DFT results

Crystal  Space group  Theory  Result
Ru2Sn3  Pcca  DFT (r2SCAN)  average QTAIM atomic volume of Ru 19.0 Å^3; average QTAIM atomic volume of Sn 19.2 Å^3
Sr2Rh3PdAs4  P-4m2  DFT (r2SCAN)  Re(ε) at 633 nm -4.1; optical dielectric constant (imaginary part, 633 nm) 8.6